When C17H19IrOS in P-1 is calculated with r2SCAN+rVV10, the valence-band hole effective mass at an angle of 8° to a is 9.5 m0 and the m_h* (10° from b*) is 18 m0.